| Compound | Space group | Case | Method | Remark | Result |
|---|---|---|---|---|---|
| amorphous In-Ga-Zn oxide (In:Ga:Zn = 1:1:2) | - | H atom (neighbours Ga at 1.66 Å (which has 4 O), In at 2.17 Å (4 O); nearest O at 2.38 and 2.51 Å) at an O vacancy holding one H (charge 0; as H on metal; the missing O was bonded to 2 Ga and 1 Zn; nearest metals Ga at 1.9 Å, Zn at 2.5 Å, Ga at 2.7 Å, Zn at 3.1 Å and Zn at 3.2 Å) | LAK on r2SCAN geometries | not checked against measurements; a learned potential made the glass; this form is never the stable one in HSE06 | isotropic ¹H HFCC 18.2 MHz; ¹H hyperfine coupling tensor principal component (smallest in magnitude) 16.3 MHz; A_mid(¹H) (hyperfine principal value of intermediate magnitude) 16.5 MHz; ¹H hyperfine interaction along the principal axis of strongest coupling 21.6 MHz |
| gas-phase reaction SnCl3(NHMe) → SnHCl3 + HN=CH2 | - | - | CCSD(T)//PBE0-D3(BJ) | not checked against measurements | ΔrH(298 K) 109.0 kJ mol⁻¹ |
| melt-quenched amorphous InGaZnO4 (quench rate 270 K/ps) | - | O atom (neighbours Ga at 1.87 Å (which has 3 O), Zn at 2.04 Å (4 O), In at 2.18 Å (5 O), In at 2.29 Å (6 O); 3.25 Å from the defect) at an O vacancy (charge 0; the missing O was bonded to 1 In and 2 Ga; nearest metals Ga at 1.7 Å, In at 2.0 Å, Ga at 2.1 Å, Ga at 3.0 Å and Zn at 3.3 Å) | DFT (r2SCAN) | such values missed their lab check; a learned potential made the glass; the sign means little, as η is near 1 | C_Q (e²qQ/h) of ¹⁷O -2.65 MHz; electric field gradient asymmetry parameter 0.94 |
| gas-phase reaction VMe4 + NH3 → VMe3(NH2) + CH4 | - | - | ωB97M(2)//PBE0-D3(BJ) | not checked against measurements; the barrier from the reactants' complex may be much higher | single-step enthalpy barrier at 298 K from separated reactants 62.7 kJ mol⁻¹ |
| cubic Ru-Al compound RuAl | Pm-3m | random distribution of Al on the Ru sublattice, defect-to-lattice-site ratio 6.1:100, corresponding to 12% of the ruthenium positions | DFT (PBEsol) | - | d_min(Ru–Ru) 2.86 Å; minimum Ru–Al nearest-neighbor distance 2.41 Å; d_min(Al–Al) 2.57 Å |
| wurtzite Zn0.67Mg0.33O with zirconium substituted on 4.17% of cation sites and a compensating cation-vacancy concentration of 4.17% of cation sites | - | stress-free, Zn28Mg16Zr2O48 SQS supercell, one configuration | DFT-LDA | not checked against measurements | cell length a 3.255 Å; lattice constant c 4.964 Å |
| BN | F-43m | Cu on B's site, charge -2 | DFT (r2SCAN) | - | avg. Bader charge (4 N sites, 1.8 Å from defect center) -2.20 e; avg. Bader charge (12 B sites, 2.6 Å from defect center) 2.23 e |
| otherwise bare GaN(11-20) | - | reaction C2H5* + H* → C2H6(g) (recombinative desorption) at two bonded surface atoms (Ga-C2H5 and N-H), A = 1.14 nm² per surface cell | r2SCAN+rVV10 | not checked against measurements | reaction energy ΔEr to the isolated products 0.95 eV; reaction energy ΔE before by-product desorption, products adsorbed 0.56 eV; product desorption energy 0.39 eV |
| oxygen vacancy in amorphous Ga–Zn–O (Ga:Zn = 1:5) | - | sample #4, 150 atoms | HSE06 + transition-state theory with r2SCAN prefactors | a learned potential made the glass; not checked against measurements | log10(D [cm²/s]) (q = +2, T = 100 °C) -20.3; log10(D [cm²/s]) (q = +2, T = 200 °C) -16.1; log10(D [cm²/s]) (q = +2, T = 300 °C) -13.5; log10(D [cm²/s]) (q = +2, T = 400 °C) -11.6 |
| tetragonal calcium copper germanide CaCu2Ge2 | I4/mmm | r2SCAN-relaxed structure | HSE06 + Boltzmann transport with a constant mean free path | the same calculation in r2SCAN missed its lab check | effective carrier density derived from the magnitude of the averaged Hall coefficient at 295 K 6.57 ×10²² cm⁻³; carrier Hall mobility normalised to a mean free path of 1 nm at 295 K 0.758 cm2/V·s |
| 3C-SiC | F-43m | defect pair of a substitutional nitrogen impurity at the carbon site and a carbon-site vacancy, 3C polytype, charge 0, spin 1/2, about Cs symmetry, nucleus: C with 4 Si at 1.87 to 1.90 Å, 1.87 Å from the atom with the most spin, mean of 2 alike | PBEsol on HSE06 geometries | - | ¹³C Fermi contact term a 17.1 MHz; dipolar part of the ¹³C hyperfine interaction, (A∥ − A_iso)/2 4.43 MHz; site spin magnetisation (Voronoi-cell integration) 0.045 electrons |
| gas-phase reaction between MoOF4 and HCl yielding the addition product Mo(OH)ClF4 | - | - | CCSD(T)//ωB97X-D3(BJ) | not checked against measurements | reaction enthalpy ΔHr (298 K) 83.8 kJ mol⁻¹ |